Crystal & Symmetry & Functional & Result \\
\hline
Zn$_{2}$SnSe$_{4}$ & I-42m, #121 & an optimally tuned hybrid (PBE-based, with a spin-orbit correction) & theoretical excess of the least direct gap over the band gap, by the optimally tuned hybrid 0.00 eV \\
rhombohedral BiAlO$_{3}$ & - & an optimally tuned hybrid (PBE-based, with a spin-orbit correction) & theoretical excess of the least direct gap over the band gap, by the optimally tuned hybrid 0.02 eV \\
ordered BeTe$_{0.75}$Se$_{0.25}$ & P-4m2, #115 & an optimally tuned hybrid (PBE-based, with a spin-orbit correction) & theoretical excess of the least direct gap over the band gap, by the optimally tuned hybrid 0.00 eV \\
MgScO(BO3) & Pnma & an optimally tuned hybrid (PBE-based) & theoretical excess of the least direct gap over the band gap, by the optimally tuned hybrid 0.00 eV; tuned share of exact exchange at short range 28.3 %; spread of the Wannier function that it's tuned on 1.07 Å² \\